- half-Heusler MgPdSb in F-43m: DFT-r2SCAN net magnetic moment μ 0.00 μB/atom
- ordered Mg<sub>0.5</sub>Cd<sub>0.5</sub>Te in P-4m2, tetragonal: r2SCAN+rVV10 theoretical density 4.79 g/cm3, ΔE vs. competing phases 3 meV/atom, cohesive energy E<sub>c</sub> 2.81 eV atom⁻¹
- SnCd<sub>2</sub>SiP<sub>4</sub> in I-4, tetragonal: a learned potential, quasi-harmonic to first order, on a structure that the potential relaxed and DFT didn't α<sub>L</sub> (directional avg., 300 K, ML potential) 4.4 ppm/°C, linear thermal expansivity α averaged over 300–1000 K with a machine-learned force field 5.2 ppm/°C, average Grüneisen parameter at 300 K from a machine-learning potential 0.64, thermal pressure coefficient αK_T at 300 K (MLIP) 1.02 MPa/K, linear thermal expansion coefficient along the a axis at 300 K from a machine-learning potential 6.2 ppm/°C, MLIP-predicted axial thermal expansion coefficient α<sub>b</sub> at 300 K 6.2 ppm/°C
- SiPO<sub>5</sub>H in P2<sub>1</sub>/c, monoclinic, (11-1) facet: r2SCAN+rVV10 specific surface energy 0.84 J/m2
- Ni6O7 in P-1: DFT-HSE06 calculated minimum vertical gap between the valence and conduction bands 2.14 eV, theoretical density 6.25 g/cm3, ΔE vs. competing phases 71 meV/atom
- Ni<sub>3</sub>Ti<sub>7</sub> in P4/mmm, tetragonal: DFT-r2SCAN mean atomic volume 14.7 Å³ per atom
- AlGaCu<sub>2</sub>Se<sub>4</sub> in I-4, tetragonal: DFT-HSE06 calculated band gap 1.78 eV; vs experimental value: CuAl0.5Ga0.5Se2 (alloy): band gap 2.21 eV (single crystal, 10 K, from A exciton series, wavelength-modulated reflectivity)
- dugganite-type Pb<sub>3</sub>Mn<sub>3</sub>TeO<sub>14</sub>P<sub>2</sub>: r2SCAN+U calculated band gap 2.58 eV